- S4 Se2 W3 (Cm): PBE+D3(BJ) lattice constant a 16.60 Å, lattice constant b 3.197 Å, lattice constant c 6.420 Å, density 8.520 g/cm³, mean distance to the nearest neighbour 2.434 Å, β of the conventional cell 106.6 °